Simulation summary

Crystal & Space group & Functional & Remark & ΔE$_{mix}$ vs. P4/mmm Ti$_{3}$WZn$_{2}$ and P4/mmm Sc$_{3}$WZn$_{2}$ [meV atom⁻¹] \\
\hline
Sc$_{5}$TiW$_{2}$Zn$_{4}$ & #107 & PET-OMat-S (machine-learned potential) & doubtful: the cell and its end members may not have kept one structure & -19.89 \\